Calculated properties

Task: estimate the r2SCAN+rVV10 result for the band of the in-plane vibration of H bonded to three Rh (one mode per cell) at the reacting site before the step C5H5* + H* → CpH (earlier: CpH dissociates at a bond to H) on pristine Rh(111) (supercell cross-section 1.0 nm²) (remark: not checked against measurements).
Answer: IR intensity per cell with the field normal to the surface 0.3 km/mol

Task: estimate the r2SCAN+rVV10 result for the band of the Ga-O stretch of OH bonded to Ga (one mode per cell) at the reacting site before the step O-H* + O-SiH2(NEt2)* → (O)2SiH2* + HNEt2 (earlier: SiH2(NEt2)2 binds at O-H and loses NEt2 as HNEt2) on amorphous InGaZnO4 with 6.9 OH/nm² (supercell cross-section 1.2 nm²) (remark: not checked against measurements; one small patch, and a learned potential made the glass).
Answer: IR intensity per cell with the field normal to the surface 30 km/mol

Q: What does PBEsol give for the band of the antisymmetric C-H stretch of CH3 bonded to Si (6 modes per cell) at the reacting site before the step O-SiMe3* + SiH2Cl2 → O-SiH2Cl* + SiMe3Cl (earlier: SiMe3(NMe2) binds at O-H and loses NMe2 as HNMe2) on α-cristobalite SiO2(101) with a single-silanol density of 4.9 nm⁻² (supercell cross-section 1.6 nm²) (remark: not checked against measurements; rough, from few k-points)?
A: The total in-plane IR intensity per cell (both components added) is 15 km/mol.

Q: What does r2SCAN+rVV10 give for the band of the scissor of NH2 bonded to Si (4 modes per cell) at the reacting site after the step N-H* + HfI4 → N-HfI3* + HI on β-Si3N4(0001) with NH2 and NH coverages of 6.0 and 6.0 nm⁻² (supercell cross-section 1.5 nm²) (remark: not checked against measurements; the product may have lower forms)?
A: The IR intensity per cell with the field normal to the surface is 74 km/mol.

Q: What does r2SCAN+rVV10 give for the band of the antisymmetric Mo-O stretch of O bonded to Hf and Mo (mixed with the bend of OH bonded to two Hf; the lower in wavenumber of 2 such; one mode per cell) at the reacting site after the step O-H* + O-MoO2Cl* → (O)2MoO2* + HCl (earlier: MoO2Cl2 binds at O-H and loses Cl as HCl) on hydroxyl-terminated monoclinic HfO2(-111) with 2.3 terminal and 2.3 bridged OH per nm² (supercell cross-section 1.3 nm²) (remark: not checked against measurements; other bonds also changed, which the equation doesn't show; the product may have lower forms)?
A: The IR intensity per cell with the field normal to the surface is 4.1 km/mol.

Task: estimate the rev-vdW-DF2 result for the band of the bend of SiH bonded to three Si (2 modes per cell) at the reacting site after the step PH3(g) → PH2* + H* (at the two atoms of one dimer (bare Si and bare Si)) on clean Si0.75Ge0.25(001)-2×1 slab (supercell cross-section 2.4 nm²) (remark: not checked against measurements; the product may have lower forms).
Answer: IR intensity per cell with the field normal to the surface 0.1 km/mol

Task: estimate the PBEsol result for the band of the rock of BH2 bonded to two Ge (mixed with the twist of BH2 bonded to two Ge; one mode per cell) at the reacting site after the step B2H6(g) → BH3* + BH3(g) (at two bonded surface atoms (bare Ge and bare Ge)) on otherwise H-covered Si(110) (1.3 nm² cell) (remark: not checked against measurements; the product may have lower forms; rough, from few k-points).
Answer: total in-plane IR intensity per cell (both components added) 130 km/mol

Task: estimate the rev-vdW-DF2 result for the band of the skeletal bend at CH bonded to two C and Co (mixed with the antisymmetric Co-C stretch of CH bonded to two C and Co; 2 modes per cell) at the reacting site after the step CoCp(CO)2 → Co(C5H5)(CO)* + CO* on pristine Ru(0001) (supercell cross-section 1.0 nm²) (remark: not checked against measurements; the product may have lower forms).
Answer: IR intensity per cell with the field normal to the surface 0.8 km/mol

Task: estimate the rev-vdW-DF2 result for the band of the rock of CH2 bonded to two C (the lower in wavenumber of 2 such; 2 modes per cell) at the reacting site after the step Ru(EtCp)2 → C14H17Ru* + H* (Ru(EtCp)2 dissociates at a C-H bond of an ethyl's CH3) on bare Ir(111) (1.0 nm² cell) (remark: not checked against measurements; the product may have lower forms).
Answer: IR intensity per cell with the field normal to the surface 3.0 km/mol

Task: estimate the r2SCAN+rVV10 result for the band of the bend of CH bonded to two C and Ru (mixed with the C-C stretch of CH bonded to two C and Ru; the 2nd highest in wavenumber of 5 such; 2 modes per cell) at the reacting site after the step O-H* + Ru(EtCp)2 → O-Ru(EtCp)* + EtCpH on hydroxyl-terminated α-Al2O3(0001) (15.3 μ-OH/nm²) (supercell cross-section 1.4 nm²) (remark: not checked against measurements; the product may have lower forms).
Answer: IR intensity per cell with the field normal to the surface 2.8 km/mol

Task: estimate the rev-vdW-DF2 result for the band of the Mo-O stretch of O bonded to two Cu and Mo (one mode per cell) at the reacting site after the step MoO2Cl2 → MoO2Cl* + Cl* on bare Cu(110) (1.1 nm² cell) (remark: not checked against measurements; the product may have lower forms).
Answer: IR intensity per cell with the field normal to the surface 1.4 km/mol

Task: estimate the r2SCAN+rVV10 result for the band of the bend of SiH bonded to two Cl and Ge (the higher in wavenumber of 2 such; one mode per cell) at the reacting site after the step SiH2Cl2(g) → SiHCl2* + H* (at the two atoms of one dimer (bare Ge and bare Ge)) on clean Ge(001)-2×1 (2.6 nm² cell) (remark: not checked against measurements; the product may have lower forms).
Answer: IR intensity per cell with the field normal to the surface 0.0 km/mol

Task: estimate the rev-vdW-DF2 result for the band of the wag of H bonded to B and Mo (2 modes per cell) at the reacting site after the step BH3 → BH2* + H* on pristine Mo(110) (supercell cross-section 1.1 nm²) (remark: not checked against measurements; the product may have lower forms).
Answer: IR intensity per cell with the field normal to the surface 0.0 km/mol

Task: estimate the rev-vdW-DF2 result for the band of the Al-N stretch of N bonded to Al and two C (mixed with the symmetric N-C stretch of CH3 bonded to N; one mode per cell) at the reacting site after the step SiMe3(NMe2) → SiMe3* + NMe2* on pristine Al(111) (supercell cross-section 1.1 nm²) (remark: not checked against measurements; the product may have lower forms).
Answer: IR intensity per cell with the field normal to the surface 1.3 km/mol